| Crystal | Space group | Case | Method | Result |
|---|---|---|---|---|
| Sr4SnO6 | R-3c | electrons | HSE06 + spin-orbit coupling | Seebeck coefficient at 600 K (doping 1e+18 per cm³) -451 μV/K; Seebeck coefficient at 600 K (doping 1e+19 per cm³) -257 μV/K; Seebeck coefficient at 600 K (doping 1e+20 per cm³) -96 μV/K |
| BaAg2SnS4 | I222 | electrons | HSE06 + spin-orbit coupling | Seebeck coefficient at 600 K (doping 1e+18 per cm³) -438 μV/K; Seebeck coefficient at 600 K (doping 1e+19 per cm³) -245 μV/K; Seebeck coefficient at 600 K (doping 1e+20 per cm³) -89 μV/K |
| RbDyS2 | R-3m | holes | DFT-HSE06 | Seebeck coefficient at 600 K (doping 1e+18 per cm³) 654 μV/K; Seebeck coefficient at 600 K (doping 1e+19 per cm³) 456 μV/K; Seebeck coefficient at 600 K (doping 1e+20 per cm³) 262 μV/K; Seebeck coefficient at 600 K (doping 1e+21 per cm³) 97 μV/K |
| In5GaF8 | I-4, No. 82 | n-type carriers | r2SCAN + spin-orbit coupling | Seebeck coefficient at 600 K (doping 1e+18 per cm³) -639 μV/K; Seebeck coefficient at 600 K (doping 1e+19 per cm³) -441 μV/K; Seebeck coefficient at 600 K (doping 1e+20 per cm³) -248 μV/K; Seebeck coefficient at 600 K (doping 1e+21 per cm³) -83 μV/K |